| formula | case | method | remark | result |
|---|---|---|---|---|
| GeS2 glass | one triplet O2 molecule, one amorphous cell, at the diffusion path's bottleneck, nearest atom 2.42 Å from its center in the gas-free matrix, minimum penetrant–matrix distance O–S 2.88 Å | r2SCAN+rVV10 | not checked against measurements; a learned potential made the glass; the search can miss sites where the gas takes an electron or reacts; one of the path's saddles is unconfirmed, so the barrier may be too low | energy barrier for permeation from the gas phase to the highest saddle point on the most favourable path through the glass 0.38 eV; percolation barrier for diffusion through the glass, measured from the deepest site 0.64 eV; zero-point contribution to the permeation barrier 0.04 eV |
| Ga2O3 glass | one N2 molecule, at one cell's bottleneck, in a ring of 5 Ga and 5 O atoms, centred 1.44 Å from the nearest atom of the undisturbed glass, closest contact N to Ga 2.26 Å | PBE0-D3(BJ) on r2SCAN+rVV10 geometries | not checked against measurements; a learned potential made the glass; bonds of the glass change; for the intact gas, which may also react with the glass; a lower path may be missing | energy barrier for permeation from the gas phase to the highest saddle point on the most favourable path through the glass 3.97 eV; percolation barrier for diffusion through the glass, measured from the deepest site 2.96 eV |